Formula, Symmetry, Functional, Remark, Near-EF spin polarization [%]
orthorhombic NaEuAg2Cu2Ge4, C222, DFT-PBEsol, doubtful, 43.64